Ti$_{2}$AlC (No. 194), Al vacancy diffusion, diffusion of the material's own atoms by PBEsol on r²SCAN geometries (remark: the same calculation in r2SCAN missed its lab check; diffusion in real samples may be far faster) => equilibrium-vacancy diffusion activation energy with μ_Al set to bulk Al 3.86 eV
gas-phase reaction SiHMe(OEt)2 + HF → SiHF(OEt)2 + CH4 by transition-state theory on r²SCAN-D4//PBE0-D3(BJ) (remark: not checked against measurements; the barrier from the reactants' complex may be much higher) => common logarithm of the pseudo-unimolecular rate constant in s⁻¹ at 200 °C with the co-reactant at 100 Pa -10.5, common logarithm of the pseudo-unimolecular rate constant in s⁻¹ at 300 °C with the co-reactant at 100 Pa -8.4, common logarithm of the pseudo-unimolecular rate constant in s⁻¹ at 400 °C with the co-reactant at 100 Pa -6.8
gaseous ZrCl3(SMe), name: trichloro(methanethiolato)zirconium by ωB97M-V//ωB97X-D3(BJ) => energy of the optimised cation relative to the vertically ionised molecule -0.57 eV, anion relaxation energy (E$_{relaxed}$ − E$_{neutral}$ geometry) -0.52 eV
Al(CH$_{3}$)F$_{2}$* dissociation to AlF$_{2}$* + CH$_{3}$* on Al$_{3}$Ta(110)-Al by optB88-vdW//rev-vdW-DF2 (remark: this method puts whole depositions too far uphill) => energy change of the surface reaction, each species adsorbed on its own 0.87 eV
clean TiN(100), ordered monolayer of the amine C18H39N (R-NH2 → RNH2*, R = octadecyl), 2-molecule cell, 4.48 molecules/nm² by BEEF-vdW on rev-vdW-DF2 geometries (remark: this kind of calculation missed its lab check; such changes were mostly too negative) => work function difference (coated minus uncoated) -1.27 eV
hydroxylated α-quartz SiO$_{2}$(0001) with 9.7 geminal silanols per nm², etch step (*O)2Si(OH)2 + HF(g) + H2O(g) → (*O)SiF(OH)2 + *OH + H2O(g) (HF breaking the Si-O back bond, with H2O as the proton's relay), surface area of 1.44 nm² per cell by transition-state theory on ωB97M-V//r²SCAN+rVV10 (remark: r2SCAN+rVV10 missed its lab check on barriers; the products lie above the transition state) => common logarithm of the elementary-step rate constant in s⁻¹ at 25 °C, referenced to the adsorbed state -13.4, common logarithm of the elementary-step rate constant in s⁻¹ at 250 °C, referenced to the adsorbed state -2.9, common logarithm of the elementary-step rate constant in s⁻¹ at 600 °C, referenced to the adsorbed state 2.7
ZnTe, W-on-Zn substitution by HSE06 => highest stable charge q 2 e, lowest stable defect charge state -1 e
dissociative ionization of gaseous TiCl$_{3}$(NC$_{4}$H$_{8}$) by electron impact to give TiCl$_{3}$, rearranged NC$_{4}$H$_{8}$⁺ and 2 outgoing electrons, ligand: pyrrolidino by B2GP-PLYP-D3(BJ)//ωB97X-D3(BJ) (remark: not checked against measurements) => thermochemical threshold at 0 K 8.61 eV
4H-SiC (No. 186), Co-on-Si substitution, hexagonal Si site, spin moment 3 μB in charge state 0 and 4 μB in charge state -1, metastable in charge state 0 by r2SCAN (remark: the spin is unsure; this method missed its lab check) => acceptor ionization energy (0/1−) 0.81 eV, (0/1−) CTL below the CBM 1.79 eV
F on O's site in amorphous In-Zn oxide (In:Zn = 2:1), at an O site originally bonded to Zn at 1.98 Å, In at 2.12 Å, In at 2.12 Å, In at 2.59 Å by r2SCAN (remark: a learned potential made the glass; not checked against measurements; one site in one model) => O-vacancy filling reaction energy vs. ½F$_{2}$ (q$_{empty}$ = 0, q$_{filled}$ = +1, E$_{F}$ at CBM, favorable below zero) -6.27 eV, O-vacancy filling reaction energy vs. ½F$_{2}$ (q$_{empty}$ = +2, q$_{filled}$ = +1, E$_{F}$ at CBM, favorable below zero) -4.22 eV
reaction Ni(CH2CHCH2)(Cp)* → Ni(CH2CHCH)(Cp)* + H* on Si-terminated NiSi2(111) by rev-vdW-DF2 (remark: this method missed its lab check) => forward barrier E$_{a}$,fwd, referenced to the adsorbed reactant 1.29 eV, transition-state level on the energy profile, with the gas-phase reactant as zero -0.43 eV
cleavage of chlorine from surface-bound SiH$_{2}$Cl, with SiH$_{2}$ and Cl both staying adsorbed, on TaSi$_{2}$(10$\bar{1}$2) terminated by silicon by r²SCAN+rVV10//rev-vdW-DF2 (remark: the same calculation in rev-vdW-DF2 missed its lab check) => forward barrier E$_{a}$,fwd, referenced to the adsorbed reactant 0.32 eV
GaP (No. 216), Zr on Ga's site at the coherent twin boundary on (111), polar rotation twin boundary, defect charge +1, with respect to the same defect in the bulk on the lower-energy side by HSE06 on r²SCAN geometries (VASP) (remark: not checked against measurements; uncertain by about 0.005 eV from the potential step across the fault) => relative defect energy ΔE at a hexagonal (h) site 1.2 Å from the fault mid-plane towards the anion-polar face -0.063 eV, site energy at 2.0 Å from the fault center toward the cation face (cubic stacking) -0.073 eV
BN (F-43m), F on N's site, charge +1, 1 unpaired electron by HSE06 (remark: from a small supercell, whose images affect the defect strongly; rough, as an atom is too loosely held to be harmonic; rough, as its distortion may be an artifact of one k-point) => F–B stretching force constant for the nearest B atom -4.0 eV/Å², F–B stretching force constant for the 2nd nearest B atom -5.2 eV/Å², F–B bond-stretching force constant k (3rd closest B atom) -3.0 eV/Å², spring constant along the line from fluorine to the 4th closest boron atom -2.3 eV/Å²
perovskite SrHfO3, (110) film at -2% biaxial strain, space group Pnma by DD-PBE0 on r²SCAN+rVV10 geometries (remark: not checked against measurements) => calculated E$_{g}$ 6.49 eV
amorphous InGaZnO_x (In/Ga/Zn molar ratio 1/3/6), Ga atom (bonded to 4 O at 1.79 to 1.89 Å), defect-free, melt-quenched sample 3 by r²SCAN with semicore states (remark: such values missed their lab check; a learned potential made the glass) => ⁷¹Ga C_Q -17.3 MHz
beta-Si$_{3}$N$_{4}$, Ge-on-N substitution, at the N site with 3 Si neighbors (average distance 1.74 Å), spin moment 0 μB in the +3 charge state and 1 μB in the +2 charge state, with the +2 charge state in a metastable structure by HISS (remark: it has rearranged away from the named sites; one charge is never the lowest (negative U); such values missed their lab check) => Franck–Condon relaxation energy in charge state +3 after a vertical transition from charge state +2 1.18 eV, mean number of phonons emitted (Huang–Rhys factor) on relaxing in charge state +3 from the charge +2 geometry 54, effective vibrational energy ħΩ of the charge +3 state along the +3/+2 configuration coordinate 18 meV, Franck–Condon relaxation energy in charge state +2 after a vertical transition from charge state +3 1.49 eV, mean number of phonons emitted (Huang–Rhys factor) on relaxing in charge state +2 from the charge +3 geometry 51, effective vibrational energy ħΩ of the charge +2 state along the +3/+2 configuration coordinate 26 meV
the reaction BCl2* → BCl* + Cl* on Ru(0001) precovered with 23.6 B per nm², 1.02 nm² cell by optB88-vdW//rev-vdW-DF2 (remark: the same calculation in rev-vdW-DF2 missed its lab check on clean surfaces' barriers; the layer has a lower arrangement that the search missed; the barrier may be too high, as the path starts above the reactants' lowest state; the surface itself rearranges; the layer rearranges into a lower form than its reference; the search may have missed a lower arrangement of the layer) => forward barrier E$_{a}$,fwd, referenced to the adsorbed reactant 0.60 eV, change in transition-state energy from the clean surface, with both energies relative to the gas 0.68 eV
a-TiO$_{2}$ (4.1 OH/nm²), butanal adsorbed, 10 Pa gas pressure, 1.46 nm² cell by transition-state theory on HSE06-D3(BJ)//r²SCAN+rVV10 (remark: not checked against measurements; one patch of a glass that a learned potential made) => log10(θ) at adsorption-desorption equilibrium for the intact molecule, 250 °C, reactions ignored -2.6
Sc-site Mo at the [001] symmetric tilt Σ5 (310) boundary in the L1₂ intermetallic Al$_{3}$Sc, A = 1.06 nm² per solute by r2SCAN (remark: not checked against measurements) => change in Griffith work of interfacial separation per solute atom (Rice-Wang, negative if embrittling), solute at the energetically preferred site on either fracture surface 0.12 eV, change in work of separation per unit area (solute at its most stable site on either fracture surface) 0.02 J/m^2, free-surface segregation energy ΔE$_{seg}$^FS in Al$_{3}$Sc, relative to the solute on a substitutional bulk site, for the most stable site on either fracture surface (negative = segregation favored) -0.61 eV
corundum (Al$_{2}$O$_{3}$), Cl in an interstitial position by r²SCAN with HSE06 band edges (remark: a lower state may be missing; the guest may have taken a host atom's site; the host's gap may be too narrow; the carriers probably lie mostly on the host's atoms) => (1+/1−) CTL above the VBM 3.85 eV, (1+/1−) CTL below the CBM 4.26 eV
InP, Mo in an interstitial position by r²SCAN+rVV10 with HSE06 band edges (remark: a lower state may be missing; a charge may not be stable; a further charge may be stable) => highest stable charge q 3 e
(110) NiAl with 1.1 F nm⁻² on its terrace, etch step *Ni + *F → NiF(g) (the Ni is an adatom, and takes F from the terrace), surface area of 0.92 nm² per cell by r²SCAN+rVV10 (remark: not checked against measurements; another form of the site takes a further ligand with no barrier; the open-shell product is less sure) => overall barrier including desorption (largest rise from any state to a later one) 3.90 eV
interfacial Al in the Rh(111)/Ti-TiN(111) coincidence interface (Ti-terminated TiN), areal solute density 1/1.00 nm⁻², commensurate 16:13 surface cells, θ = 13.9°, ε(TiN) = -0.4%, -0.4% by PBEsol (remark: the same calculation in r2SCAN missed its lab check; an idealized interface, with no sites tried inside the TiN; the conductor would break within itself first) => Rice-Wang change in work of separation per solute atom, solute on the Rh fracture surface (negative if embrittling) -0.36 eV
gas-phase electron-impact dissociative ionization CoF(CO) + e⁻ → CO⁺ + CoF + 2e⁻ by B2GP-PLYP-D3(BJ)//ωB97X-D3(BJ) (remark: not checked against measurements; a ground state's spin is unsure) => thermochemical threshold at 0 K 16.56 eV
AlCl3 adsorbed on H-terminated Si(110), with one H on each top Si atom, intact molecule, surface coverage 0.80 nm^-2 by r²SCAN+rVV10 => change in vacuum level on adsorption 0.73 eV
SiBrI adsorbed on Si-terminated hexagonal MoSi2(10-11) by rev-vdW-DF2 (remark: the surface itself rearranges; some starts fell apart, so it may be short-lived) => sum of net atomic Bader charges over the adsorbate -0.20 e, adsorbate-induced work function change, one adsorbate per 1.07 nm² -0.05 eV, highest harmonic vibrational frequency of the adsorbate 422 1/cm
P42/mnm SnO$_{2}$ containing 5.7×10²⁰ Bi atoms/cm³ in place of 2.08% of the Sn atoms, neutral dopants arranged periodically, cell fixed to the undoped r2SCAN cell by r2SCAN (remark: not checked against measurements) => mean Δa/a$_{0}$ (free cell) 0.179 %, c-axis lattice strain upon cell relaxation 0.210 %, strain normal to the c axis if the cell were allowed to relax 0.163 %, ratio of linear lattice strain to dopant concentration, ε/N 3.11 Å^3, calculated strain-only band gap change ΔE$_{g}$ on doping -0.063 eV
unsupported (011) nanosheet comprising 8 cationic layers of orthorhombic Pca21-ZrO$_{2}$, c as polar axis, positive polar surface functionalized with OH⁻ and negative one with H⁺, areal density 1 per 38 Å² each by HSE06 on r²SCAN+rVV10 geometries (remark: not checked against measurements; sensitive to the arrangement of H; the k-mesh can miss a band edge) => IE (positive polar face) 7.68 eV, IE of the P⁻ face 6.36 eV, P+ surface electron affinity 2.89 eV, χ (P⁻ surface) 1.57 eV, calculated E$_{g}$ (counting any surface states) 4.79 eV
Ta$_{2}$N (No. 164), randomly placed Mo atoms on Ta sites, 5% of Ta sites, equivalent to 3.0 per 100 total lattice sites by PBEsol => typical d$_{NN}$(Mo–Mo) 3.48 Å, typical nearest-neighbor distance from Mo to N 2.16 Å, typical nearest-neighbor distance from Mo to Ta 2.94 Å, typical d$_{NN}$(N–N) 3.04 Å, typical nearest-neighbor distance from N to Ta 2.15 Å, typical d$_{NN}$(Ta–Ta) 2.94 Å
Sr$_{2}$N (No. 166) by RPBE (remark: without dispersion, so weakly bound layers or chains may lie too far apart) => unit-cell parameter a referred to hexagonal axes 3.902 Å, c (hexagonal axes) 21.243 Å
reactant complex of the gas-phase reaction Hf(CH3O)3Cp + SiH(NH2)3 → HfH(CH3O)3 + Si(NH2)3(cyclo[CHCHCHCHCH]), singlet; second reactant: a molecular model of a hydride on nitride; surface modeled: silicon nitride by PBE0-D3(BJ)//ωB97X-D3(BJ) (remark: not checked against measurements) => enthalpy at 298 K with respect to the infinitely separated reactants -36.6 kJ/mol